First-principles data

## RhLu7Ge4O20 (P1)
r2SCAN results
elastic shear modulus: 58 GPa
E: 146 GPa

## CuErO2 (P63/mmc)
HSE06 results
volumetric mass density: 7.32 g/cm^3
E_compound − E_competing phases: -10 meV per atom

## Al2IrCo (Fm-3m)
r2SCAN results
volumetric mass density: 10.04 g/cm^3
E_compound − E_competing phases: -19 meV per atom
cohesive energy Ec: 5.58 eV/atom
density of states at the Fermi level: 0.23 per eV per atom

## HfSrTeO6 (P312)
HSE06 results
computed direct gap Eg^dir: 4.75 eV
computed energy gap including spin-orbit interaction: 4.61 eV

## BeSi3As2 (I-4m2)
r2SCAN results
net magnetic moment μ: 0.00 μB/atom

## PaK2SbO6 (Fm-3m)
r2SCAN results
elastic shear modulus: 88 GPa
E: 224 GPa

## CdMg2Cu3Cs3Te6 (F222), vacancy on the Te sublattice
the study of a defect in HSE06 (with r2SCAN's lattice and size correction) results
EC − ED (HSE06): 1.97 eV
HSE06 acceptor ionisation energy of the defect, measured from the top of the valence band: 2.32 eV
HSE06 energy separation between the deepest defect level and the nearest band edge: 0.54 eV

## Hf5N4 (I4/m), (001) surface plane
r2SCAN results
surface energy σ: 1.63 J/m2

## Re2TaNi2BiO14 (P3)
r2SCAN+U+rVV10 results
computed band-gap energy: 1.85 eV

## IGZO (ZnInGaO4) (P2/m)
r2SCAN results
computed band-gap energy: 1.78 eV
measured: ZnInGaO4 (phase not stated): band gap 3.4 eV

## GaNi2Si (P21/m)
PBEsol results
elastic shear modulus: 65 GPa
E: 171 GPa

## Mg6B14O30S (F23)
r2SCAN results
net magnetic moment μ: 0.00 μB/atom

## Pt7Co3Mn2 (P-3m1), (0001) surface plane, slab: large
r2SCAN results
oxygen adsorption energy calculated with the r²SCAN functional: 1.31 eV

## lanthanum disilicide (LaSi2) (P6/mmm), (11-22) surface plane
r2SCAN results
surface energy σ: 0.75 J/m2

## CdMgSr3As2Se2 (P2/m)
r2SCAN+rVV10 results
elastic shear modulus: 34 GPa
E: 84 GPa

## IrY3Te2 (C2/m)
r2SCAN results
ΔHf: -1.36 eV/atom

## strontium thioindate (SrIn2S4) (Cccm), substitutional Cd on the In site
r2SCAN+rVV10, against HSE06's band edges results
donor ionization energy: 2.51 eV
EA − EV: 0.75 eV
acceptor-related emission peak energy: 2.15 eV
classical barrier for nonradiative carrier capture: 2.44 eV

## Re3TcGa2Al2Si4 (P4mm)
r2SCAN results
mean atomic volume: 13.5 A^3/atom

## InYS2 (R-3m)
HSE06 with spin-orbit coupling where it matters, averaged at 300 K, over all directions results
avg. mh* at the HSE06 level: 0.30 m₀

## Y5ON4 (I4/m)
r2SCAN results
mean atomic volume: 14.4 A^3/atom

## TaLi2KSi4O12 (C2)
r2SCAN results
volumetric mass density: 3.80 g/cm^3
E_compound − E_competing phases: 15 meV per atom
cohesive energy Ec: 6.15 eV/atom

## lithium dihydrogen arsenate (LiH2AsO4) (Pna21)
r2SCAN+D4 results
ΔHf: -1.48 eV/atom

## CdCa2O3 (Cmcm)
r2SCAN results
mean atomic volume: 16.0 A^3/atom

## Zn2H2O (I-4m2), neutral vacancy on the Zn sublattice, Zn-rich
r2SCAN results
formation energy: 0.72 eV

## NiAuAl (P4/nmm)
r2SCAN+rVV10 results
ΔHf: -0.38 eV/atom

## Ti3P-type Nb3Si, (210) surface plane
r2SCAN results
surface energy σ: 2.50 J/m2

## Bi3V2Br4 (P-1), (001) surface
r2SCAN+rVV10 results
surface energy σ: 0.10 J/m2

## CsCrTe (P4/nmm)
r2SCAN+rVV10 results
volumetric mass density: 5.20 g/cm^3
E_compound − E_competing phases: 147 meV per atom
cohesive energy Ec: 2.97 eV/atom

## ordered CdSn0.5Ge0.5As2 (I-4)
r2SCAN+rVV10 results
elastic shear modulus: 28 GPa
E: 72 GPa

## Zn5CuS5Br (Pmc21)
HSE06 results
computed band-gap energy: 2.14 eV

## Ni4YSi (Cmmm), (110) surface plane
r2SCAN results
remark: on the YNi side of (110), with the saddle 0.35 eV below the gas
r2SCAN NH3(g) dissociative chemisorption barrier: 0.00 eV

## CdMgCa3O5 (P3m1)
HSE06 results
smallest HSE06 direct gap between the first and second conduction bands near the band edge (up to 5 eV): 1.55 eV